Calculated properties

HCOOH* dissociation to HCOO* and H* on the Mo(110) surface with 2.3 preadsorbed EtCp ligands per nm², lateral cell area: 1.75 nm² | harmonic transition-state theory on optB88-vdW//rev-vdW-DF2 (remark: the same calculation in rev-vdW-DF2 missed its lab check on clean surfaces' barriers; any barrier to entering the layer is left out) | log10 of the reaction probability per collision from the gas (300 °C, if the layer doesn't block it): 0.0
reaction Ni(iPr-amd)2* → Ni(iPr-amd)* + iPr-amd* on Al/Ni-terminated NiAl(110) precovered with 3.0 C2H5 per nm², 1.64 nm² cell, iPr-amd: N,N'-diisopropylacetamidinate | harmonic transition-state theory on r2SCAN+rVV10//rev-vdW-DF2 (remark: the same calculation in rev-vdW-DF2 missed its lab check on clean surfaces' barriers; the surface itself rearranges; any barrier to entering the layer is left out; DFT didn't follow the whole path; may be too fast, as any rise to the separated fragments isn't counted) | log10 of the reaction probability per collision from the gas (300 °C, if the layer doesn't block it): -4.6
Si3H8(ads) → SiH3SiHSiH3(ads) + H(ads) on C54 TiSi2(111) (Si termination, CH3CH(CH3)O precoverage 4.4 nm⁻²), lateral cell area: 1.36 nm² | harmonic transition-state theory on optB88-vdW//rev-vdW-DF2 (remark: the same calculation in rev-vdW-DF2 missed its lab check on clean surfaces' barriers; the layer has a lower arrangement that the search missed; the surface itself rearranges; counts from the reactant's rearranged layer; the top may be too high, as its layer is in a higher form than the reactant's; the search may have missed a lower arrangement of the layer) | log10 of the reaction probability per collision from the gas (300 °C, if the layer doesn't block it): -21.7
Ir(CH2CHCH2)3* → Ir(CH2CHCH2)2(CH2CCH2)* + H* on Ir(111) already carrying 1.9 × 10¹⁴ CH2CHCH2/cm², lateral cell area: 1.61 nm² | harmonic transition-state theory on r2SCAN+rVV10//rev-vdW-DF2 (remark: the same calculation in rev-vdW-DF2 missed its lab check on clean surfaces' barriers; any barrier to entering the layer is left out; may be too fast, as any rise to the separated fragments isn't counted) | log10 of the reaction probability per collision from the gas (300 °C, if the layer doesn't block it): 0.0
decomposition of SiH3CH3* to CH3* + SiH3* on t-MoSi2(112) with Si termination and a precoverage of 5.6 I/nm², lateral cell area: 1.24 nm² | harmonic transition-state theory on optB88-vdW//rev-vdW-DF2 (remark: the same calculation in rev-vdW-DF2 missed its lab check on clean surfaces' barriers; the barrier may be far too high, as the path may not begin at the reactant's lowest pose; the surface itself rearranges; the layer rearranges into a higher form than its reference, and a lower one may exist; the search may have missed a lower arrangement of the layer) | log10 of the reaction probability per collision from the gas (300 °C, if the layer doesn't block it): -21.7
RhCl(PF3)2* dissociation to Rh(PF3)2* + Cl* on Cl/Rh(211) with an initial coverage of 5.6 Cl atoms/nm², lateral cell area: 1.78 nm² | harmonic transition-state theory on RPBE//rev-vdW-DF2 (remark: the saddle has no imaginary mode on a rigid slab; may be too fast, as any rise to the separated fragments isn't counted) | log10 of the reaction probability per collision from the gas (300 °C, if the layer doesn't block it): -5.7
reaction ScCp2Cl* → ScCpCl* + (Cp)* on Al/Sc-terminated Al3Sc(111) precovered with 10.3 H per nm², lateral cell area: 2.03 nm² | harmonic transition-state theory on r2SCAN+rVV10//rev-vdW-DF2 (remark: the same calculation in rev-vdW-DF2 missed its lab check on clean surfaces' barriers; any barrier to entering the layer is left out; DFT didn't follow the whole path; may be too fast, as any rise to the separated fragments isn't counted) | log10 of the reaction probability per collision from the gas (300 °C, if the layer doesn't block it): -5.4
RhCl(CO)2* dissociating into RhCl(CO)* and CO* on Si-terminated RhSi (MnP type) (011) (indexed with b < a < c) precovered with 12.6 Si per square nanometre, lateral cell area: 1.58 nm² | harmonic transition-state theory on r2SCAN+rVV10//rev-vdW-DF2 (remark: the same calculation in rev-vdW-DF2 missed its lab check on clean surfaces' barriers; the search may have missed a lower arrangement of the layer; only an estimate, as no saddle converged; may be too fast, as any rise to the separated fragments isn't counted) | log10 of the reaction probability per collision from the gas (300 °C): 0.0
the reaction N2O* → N2* + O* on Ru(0001) precovered with 0.6 cymene per nm², 1.59 nm² cell, cymene: p-cymene | harmonic transition-state theory on r2SCAN+rVV10//rev-vdW-DF2 (remark: the same calculation in rev-vdW-DF2 missed its lab check on clean surfaces' barriers; any barrier to entering the layer is left out) | log10 of the reaction probability per collision from the gas (300 °C, if the layer doesn't block it): 0.0
Co(CO)4* → Co(CO)3* + CO* on H-precovered (4.4 nm⁻²) Al/Co-terminated CoAl(110), lateral cell area: 0.91 nm² | harmonic transition-state theory on optB88-vdW//rev-vdW-DF2 (remark: the same calculation in rev-vdW-DF2 missed its lab check on clean surfaces' barriers; may be too fast, as any rise to the separated fragments isn't counted) | log10 of the reaction probability per collision from the gas (300 °C, if the layer doesn't block it): 0.0
Ni(CH2CHCH2)2(ads) → Ni(CH2CHCH2)(ads) + CH2CHCH2(ads) on NiSi(111) (Ni/Si termination, Ni precoverage 7.8 nm⁻²), lateral cell area: 1.16 nm² | harmonic transition-state theory on RPBE//rev-vdW-DF2 (remark: the barrier may be far too high, as the path may not begin at the reactant's lowest pose; may be too fast, as any rise to the separated fragments isn't counted) | log10 of the reaction probability per collision from the gas (300 °C): 0.0
the reaction SiHCl3* → SiCl3* + H* on Si-terminated tetragonal WSi2(112) precovered with 14.5 F per nm², 1.24 nm² cell | harmonic transition-state theory on optB88-vdW//rev-vdW-DF2 (remark: the same calculation in rev-vdW-DF2 missed its lab check on clean surfaces' barriers; the layer has a lower arrangement that the search missed; the surface itself rearranges; counts from the reactant's rearranged layer; may include a further rebuilding of the surface; the barrier may be too low, as DFT didn't follow the whole path; may be too fast, as any rise to the separated fragments isn't counted) | log10 of the reaction probability per collision from the gas (300 °C, if the layer doesn't block it): -13.6
Si2Cl6* → SiCl2SiCl3* + Cl* over Si-terminated CoSi2(111) in the presence of 3.4 acetylacetonate (acac) per nm², 1.49 nm² cell, acac: acetylacetonate | harmonic transition-state theory on RPBE//rev-vdW-DF2 (remark: the layer has a lower arrangement that the search missed; counts from the reactant's rearranged layer; the top may be too high, as its layer is in a higher form than the reactant's; the barrier may be too low, as DFT didn't follow the whole path; may be too fast, as any rise to the separated fragments isn't counted) | log10 of the reaction probability per collision from the gas (300 °C, if the layer doesn't block it): -22.6
reaction Al(CH3CH(CH2)CH3)3* → Al(CH3CH(CH2)CH3)2* + CH3CH(CH2)CH3* on Al-terminated RuAl(100) precovered with 1.9 acac per nm², 1.61 nm² cell, acac: acetylacetonate | harmonic transition-state theory on r2SCAN+rVV10//rev-vdW-DF2 (remark: the same calculation in rev-vdW-DF2 missed its lab check on clean surfaces' barriers; the barrier may be too high, as the path starts above the reactants' lowest state; any barrier to entering the layer is left out; only an estimate, as no saddle converged; may be too fast, as any rise to the separated fragments isn't counted) | log10 of the reaction probability per collision from the gas (300 °C, if the layer doesn't block it): -2.3
the reaction Ni(CH2CHCH2)(Cp)* → Ni(CH2CCH2)(Cp)* + H* on Si-terminated NiSi2(111) precovered with 5.2 CH2CHCH2 per nm², 1.15 nm² cell | harmonic transition-state theory on rev-vdW-DF2 (remark: this method missed its lab check on clean surfaces' barriers; the layer has a lower arrangement that the search missed; the surface itself rearranges; counts from the reactant's rearranged layer; the top may be too high, as its layer is in a higher form than the reactant's; the search may have missed a lower arrangement of the layer; may be too fast, as any rise to the separated fragments isn't counted) | log10 of the reaction probability per collision from the gas (300 °C, if the layer doesn't block it): -21.4